First-principles data

crystal, space group, system, theory, remark, result
"OH/NH-covered β-Si3N4(0001), with 6.0 OH nm⁻² and 6.0 NH nm⁻²", -, "reaction O-H* + RuCpEt(CO)2 → O-RuEt(CO)2* + CpH (RuCpEt(CO)2 = dicarbonyl(cyclopentadienyl)(ethyl)ruthenium), 1.50 nm² supercell, gas pressure 10 Pa", transition-state theory on optB88-vdW//r²SCAN+rVV10, r2SCAN+rVV10 missed its lab check on sticking probabilities; the slab has a lower form; with estimated vibrations, "log10 of the net rate per site in s⁻¹, ignoring competing reactions (150 °C) -10.6; log10 of the net rate per site in s⁻¹, ignoring competing reactions (250 °C) -8.5; log10 of the net rate per site in s⁻¹, ignoring competing reactions (350 °C) -7.2; log10 of the net rate per site in s⁻¹, ignoring competing reactions (450 °C) -6.3"
F dopant at the O site of amorphous In-Zn-O with cation ratio In:Zn = 1:1, -, "O site, d(Zn–O) = 1.87, 1.95 Å and d(In–O) = 2.03 Å in the defect-free cell", HSE06, a learned potential made the glass; not checked against measurements; one site in one model, "reaction energy of filling the O vacancy (negative if favourable) (from ½F2, charge 0 when empty and +1 when filled, Fermi level at the conduction band minimum) -3.84 eV; reaction energy of filling the O vacancy (negative if favourable) (from ½F2, charge +2 when empty and +1 when filled, Fermi level at the conduction band minimum) -4.02 eV"
reaction Ru(dmbd)(CO)3* + O* → Ru(CH3C(CH)C(CH2)CH3)(CO)3* + OH* on Ru(10-11), -, "dmbd: 2,3-dimethylbutadiene", optB88-vdW//rev-vdW-DF2, this method puts whole depositions too far uphill, reaction energy (each species adsorbed separately) 0.07 eV
o-HfO2, "Pca21, No. 29", "Cr atom occupying a Hf lattice site (Cr(Hf)), Δμi = 0 for all elements, relative to the elemental phases", HSE06, a hybrid suits this metal reservoir poorly; not checked against measurements, formation energy with Fermi level in mid gap 4.88 eV; most stable charge with Fermi level in mid gap -1 e; formation energy with Fermi level at valence band top (charge +2) 5.08 eV; formation energy with Fermi level at valence band top (charge +1) 5.29 eV; formation energy with Fermi level at valence band top (charge 0) 6.28 eV; formation energy with Fermi level at valence band top (charge -1) 7.92 eV
NiCl2(10-14) facet, -, "reaction Ni(NH2)* + Cl* → Ni vacancy + NiCl(NH2)(g) at a top Ni atom (originally bonded to 5 Cl), surface unit cell of 1.44 nm²", HSE06-D3(BJ)//r²SCAN+rVV10, not checked against measurements, desorption energy of the etch product 3.55 eV
amorphous InGaZnO4 generated with a cooling rate of 3 K/ps, -, "Ga atom (bonded to 4 O; 2.70 Å from the defect) at interstitial H (charge -1; as H on metal; nearest metals In at 1.7 Å, Zn at 2.5 Å, Ga at 2.7 Å, Ga at 2.7 Å and Ga at 3.6 Å)", LAK on r²SCAN geometries, such values missed their lab check; a learned potential made the glass; usually not the lowest form at this charge; includes a lasting rearrangement of the glass, quadrupole coupling C_Q of ⁷¹Ga 35.6 MHz
gaseous RuOBr4, -, name: tetrabromooxoruthenium, ωB97M-V//ωB97X-D3(BJ), "not checked against measurements; unsure, as CCSD(T) disagrees", vertical electron affinity 3.95 eV; anion vertical detachment energy 4.91 eV
4H-SiC(000-1):H surface, -, "neutral As atom on Si's site, 0.98 nm² surface cell", r²SCAN+rVV10, "a state is metallic, and so sensitive to the k-mesh; charges from the smooth valence density", Bader charge of the As atom (in the fourth atomic layer) 1.36 e; Bader charge of the As atom (in the sixth atomic layer) 1.33 e